compound	symmetry	case	theory	result
wurtzite GaN	P63mc	B on Ga's site next to O on N's site, charge +1, Cs symmetry, local vibrational mode: the highest of 10	r²SCAN	KE(defect B)/KE(mode) 0.68; mode kinetic energy fraction on N at 1.53 Å from the defect B atom (higher value of 2 such neighbors) 0.13; fractional contribution to the mode's kinetic energy from the smaller contributor of 2 nitrogen atoms 1.53 Å from the defect's boron 0.12; mode kinetic energy fraction on N at 1.54 Å from the defect's B 0.02; polar angle θ of the displacement relative to c (defect B) 89 °
ZB gallium arsenide	-	pair made of a Zn substitutional on Ga and a Si substitutional on Ga, charge 0, Cs symmetry, local vibrational mode: the 3rd highest of 3	r²SCAN	KE(defect Si)/KE(mode) 0.81; mode kinetic energy fraction on As at 2.40 Å from the defect Si atom (higher value of 2 such neighbors) 0.08; fractional contribution to the mode's kinetic energy from the smaller contributor of 2 arsenic atoms 2.40 Å from the defect's silicon 0.07; angle between ⟨110⟩ and the displacement of the defect Si atom 1 °
hafnium oxide (HfO2)	Pca2_1	pair made of a Si substitutional on Hf and a N substitutional on O, charge +3, at a 3-fold site of O, C1 symmetry, local vibrational mode: the highest of 2	r²SCAN	KE(defect N)/KE(mode) 0.62; mode kinetic energy fraction on O at 1.47 Å from the defect's N 0.16; mode kinetic energy fraction on O at 1.46 Å from the defect's N 0.14; KE(defect Si)/KE(mode) 0.06
2H-WS2	P63/mmc	Cl on S's site next to interstitial H, 2H polytype, at the measured lattice, charge -1, Cs symmetry, local vibrational mode: the 2nd highest of 5	r²SCAN	KE(defect H)/KE(mode) 0.99; polar angle θ of the displacement relative to c (defect H) 20 °
wurtzite zinc oxide	P6_3mc	pair made of a Li substitutional on Zn and an Al substitutional on Zn, charge 0, Cs symmetry, local vibrational mode: the 8th highest of 10, in a phonon gap	r²SCAN	fractional contribution to the mode's kinetic energy from the smaller contributor of 2 oxygen atoms 1.80 Å from the defect's aluminum 0.03; fraction of the mode's kinetic energy on a nearby Zn atom 0.03; mode kinetic energy fraction on O at 1.96 Å from the defect's Li 0.02